DFT (r2SCAN) run on orthorhombic Nb₃Cr₂In (space group Pmma, #51) finished: calculated density = 8.18 g/cc, energy relative to the most stable decomposition products = 94 meV per atom, cohesion energy = 4.74 eV per atom, N(EF) = 0.59 per eV per atom
r2SCAN+rVV10 run on tetragonal La₂PdAg₂Bi₄ (space group P4mm, #99) finished: calculated density = 9.93 g/cc, energy relative to the most stable decomposition products = 74 meV per atom, cohesion energy = 3.88 eV per atom, N(EF) = 0.35 per eV per atom